Simulation summary

rhombohedral Sc₂Y₂AlN₅ in R3m, under 15 GPa by DFT-r2SCAN => calculated minimum direct band gap 1.316 eV
trigonal Hg₂Ag₄Cl₅Br in P3m1 by DFT-PBE => ρ 4.697 g/cc, mean nearest-neighbour distance 2.662 Å, unit cell dimension a 4.421 Å, unit-cell edge length c 22.76 Å, mean first-shell distance at the Hg site 3.328 Å
orthorhombic Sn₃C₂Ge in Imm2 by PET-OMat-S (machine-learned potential) => elastic Debye temperature θD 333.4 K
orthorhombic CoNiCu₂ in Imm2, uniaxial [001] strain of +3% by DFT-PBEsol => first-shell Ni bond distance (max.) 2.521 Å, ⟨ε⊥⟩ -0.932 %
trigonal Sn₂Si₄C₅Ge in P3m1, biaxially strained by -1.5% in the (0001) plane by DFT-PBE (remark: doubtful) => near-Fermi-level density of states (DOS, window half-width ≈ 0.4 eV) 0.155 states/eV per atom
trigonal Ga₄TeSe₂S in P3m1, P3m1 chemical order, 12% hetero-pairs by PBE+D3(BJ) => calculated band gap 0.44 eV
monoclinic MgZnW₂O₈ in P2 by DFT-PBEsol => unit cell dimension a 4.683 Å, length of lattice vector b 5.698 Å, unit-cell edge length c 4.922 Å, ρ 7.401 g/cc, mean nearest-neighbour distance 1.879 Å, β (conventional cell) 90.47 deg
rock-salt NaH by DFT-HSE06 => calculated band gap 4.87 eV
LaB6 in Pm-3m, on the lattice of YB6 by revTPSS => near-Fermi-level density of states (DOS, window half-width ≈ 0.2 eV) 0.118 states/eV per atom
Ge3Sn3N8 in Pm by DFT-PBEsol => mean atomic volume 14.4 Å³/atom
cubic Pd in Fm3̄m by DFT-PBE => single-crystal elastic constant C44 73.05 GPa, Poisson's ratio (Voigt–Reuss–Hill average) 0.368, polycrystalline longitudinal sound velocity 4.544 km s⁻¹, aggregate shear-wave velocity VS 2.079 km s⁻¹, elastic Debye temperature θD 279.9 K; vs lab value: C44 71.73 GPa (cubic, single crystal, 300 K), Poisson's ratio 0.39 (fcc), longitudinal speed of sound 4.599 km/s (298 K, quasi-isotropic), transverse speed of sound 1.932 km/s (polycrystal, 293 K), Debye temperature 275 K
monoclinic CoPtSi₂ in Pm, under 6 GPa by DFT-PBEsol => calculated band gap 0.00 eV
PbSi4Ge5 in I-4m2, +1% biaxial strain in the (001) plane by DFT-r2SCAN => calculated band gap 0.17 eV
tetragonal Pb₃Ti₂SnO₉ in P4/mmm, under 12 GPa by HSEsol => calculated band gap 2.84 eV
trigonal Ge₂Ga₂S₅ in P3̄m1 by SCAN => near-Fermi-level density of states (DOS, window half-width ≈ 0.2 eV) 0.080 states/eV per atom
Ba2CrSi2O8 in P4bm by MACE-MPA-0 (machine-learned potential) => G_VRH 33.88 GPa, Young's modulus E in the Hill approximation 89.28 GPa, single-crystal elastic constant C11 162.1 GPa, single-crystal elastic constant C12 86.01 GPa, single-crystal elastic constant C13 43.00 GPa, single-crystal elastic constant C33 102.6 GPa